4H-SiC in P63mc, B on C's site, 4H polytype, quasi-cubic (k) C site, neutral, 1 unpaired electron, averaged over directions by r²SCAN + T-matrix and Boltzmann transport (remark: this method missed its lab check; leaves out scattering by the defect's spin or reorientation; rough, as it's largely extrapolated to long waves; rough, as its electronic state depends on the k-points; the force constants are rough) -> κph (T = 300 K, n_def = 1 × 10²¹ cm⁻³) 81.2 W m⁻¹ K⁻¹